Simulation summary

Within r2SCAN + T-matrix and Boltzmann transport, Bᵢ in wurtzite aluminum nitride [P6₃mc] (defects of charge +1 at 1 × 10²⁰ cm⁻³, no scattering by free electrons or holes) (remark: this method missed its lab check on dopants that give free carriers; the defect's scattering is probably a little low) is found to have an average phonon-defect scattering rate at 2 THz due to force-constant changes only of 0.53 ns⁻¹, an average phonon-defect scattering rate at 3 THz due to force-constant changes only of 3.3 ns⁻¹, an average phonon-defect scattering rate at 4 THz due to force-constant changes only of 16 ns⁻¹, an average phonon-defect scattering rate at 6 THz due to force-constant changes only of 210 ns⁻¹, an average phonon-defect scattering rate at 8 THz due to force-constant changes only of 120 ns⁻¹ and an average phonon-defect scattering rate at 12 THz due to force-constant changes only of 94 ns⁻¹.
Al_Ge in diamond-cubic germanium [Fd3̄m] (defects of charge -1 at 1 × 10²⁰ cm⁻³, no scattering by free electrons or holes) was studied in r2SCAN + T-matrix and Boltzmann transport (remark: this method missed its lab check on dopants that give free carriers), where its average phonon-defect scattering rate at 0.5 THz due to force-constant changes only equals 0.0058 ns⁻¹, its average phonon-defect scattering rate at 1 THz due to force-constant changes only equals 0.10 ns⁻¹, its average phonon-defect scattering rate at 1.5 THz due to force-constant changes only equals 0.78 ns⁻¹, its average phonon-defect scattering rate at 2 THz due to force-constant changes only equals 9.4 ns⁻¹, its average phonon-defect scattering rate at 3 THz due to force-constant changes only equals 12 ns⁻¹ and its average phonon-defect scattering rate at 4 THz due to force-constant changes only equals 2.8 ns⁻¹.
Within PBEsol (partly with r2SCAN force constants) + T-matrix and Boltzmann transport, Er on Ga's site in beta-Ga2O3 [C2/m] (octahedral Ga site, neutral, 1e20 defects/cm³) (remark: the same calculation in r2SCAN missed its lab check; the longest shear waves are probably too slow) is found to have an average phonon-defect scattering rate at 1 THz due to force-constant changes only of 0.32 ns⁻¹.
Within r2SCAN + T-matrix and Boltzmann transport, an erbium-on-indium substitution in cubic indium(III) phosphide [F-43m, cubic] (defect conc. 1E20/cm³, charge 0) (remark: this method missed its lab check) is found to have an average phonon-defect scattering rate at 0.5 THz due to force-constant changes only of 0.085 ns⁻¹, an average phonon-defect scattering rate at 1 THz due to force-constant changes only of 2.1 ns⁻¹, an average phonon-defect scattering rate at 1.5 THz due to force-constant changes only of 26 ns⁻¹, an average phonon-defect scattering rate at 2 THz due to force-constant changes only of 33 ns⁻¹ and an average phonon-defect scattering rate at 3 THz due to force-constant changes only of 9.8 ns⁻¹.